We ran a calculation of effective masses (r2SCAN on HSE06's structure, without spin-orbit coupling) on Li₂SrTa₂O₇ (space group I4/mmm, #139) (remark: or more) and found that its largest principal value of the conduction-band effective mass tensor is 50 m_0.

When TlFeF4 (space group P4/mmm) is calculated with r²SCAN (remark: or more), the largest principal value of the conduction-band effective mass tensor is 50 m_0.

When RbCrSCl (space group P4/nmm) is calculated with r2SCAN+rVV10 (remark: or more), the largest principal value of the conduction-band effective mass tensor is 50 m_0 and the largest principal effective mass of holes is 50 m_0.

When LiLa₄CuO₈ (space group Cmmm, #65) is calculated with a calculation of effective masses (r2SCAN on HSE06's structure, without spin-orbit coupling) (remark: or more), the largest principal value of the conduction-band effective mass tensor is 50 m_0.

We ran r²SCAN on YOBr (space group R3̄m, #166) (remark: or more) and found that its largest principal value of the conduction-band effective mass tensor is 50 m_0.

We ran r²SCAN on CuCrSe₂ (space group R3m, #160) (remark: or more) and found that its largest principal value of the conduction-band effective mass tensor is 50 m_0.

We ran r2SCAN+D4 on FeOCl-type ZrNI (remark: or more) and found that its largest principal value of the conduction-band effective mass tensor is 50 m_0.

We ran a calculation of effective masses (r2SCAN on HSE06's structure, without spin-orbit coupling) on Ca4SnS5 (space group I4/mmm) (remark: or more) and found that its largest principal value of the conduction-band effective mass tensor is 50 m_0 and its largest principal effective mass of holes is 50 m_0.

We ran a calculation of effective masses (r2SCAN on HSE06's structure, without spin-orbit coupling) on YTh₂TaO₈ (space group P2/c, #13) (remark: or more) and found that its largest principal value of the conduction-band effective mass tensor is 50 m_0 and its largest principal effective mass of holes is 50 m_0.

We ran r2SCAN+D4 on MoO3 (space group I4mm) (remark: or more) and found that its largest principal value of the conduction-band effective mass tensor is 50 m_0 and its largest principal effective mass of holes is 50 m_0.

When Ga₃AsS₃ (space group Pc, #7) is calculated with r²SCAN, the largest principal value of the conduction-band effective mass tensor is 0.26 m_0, the vertical energy gap from the conduction band edge to the next band up is 0.64 eV, the valence-band DOS effective mass is 1.98 m_0, the minimum eigenvalue of the hole effective-mass tensor is 0.56 m_0, the largest principal effective mass of holes is 5.44 m_0 and the splitting between the top two valence bands at the VBM is 0.22 eV.

We ran r2SCAN+rVV10 on Ruddlesden-Popper Ba₃Zr₂S₇ (space group I4/mmm, #139) (remark: or more) and found that its largest principal value of the conduction-band effective mass tensor is 50 m_0.

When Ti₂SnO₅ (space group Pmmn, #59) is calculated with r²SCAN (remark: or more), the largest principal value of the conduction-band effective mass tensor is 50 m_0.

We ran r²SCAN on Ac2Th2O6Te (space group P4/nmm) (remark: or more) and found that its largest principal value of the conduction-band effective mass tensor is 50 m_0 and its largest principal effective mass of holes is 50 m_0.

We ran r²SCAN on TlBa₂Ta₃O₁₀ (space group P4/mmm, #123) (remark: or more) and found that its largest principal value of the conduction-band effective mass tensor is 50 m_0.

We ran a calculation of effective masses (r2SCAN on HSE06's structure, without spin-orbit coupling) on Ba₂BiPaO₆ (space group P2₁/c, #14) (remark: or more) and found that its largest principal value of the conduction-band effective mass tensor is 50 m_0.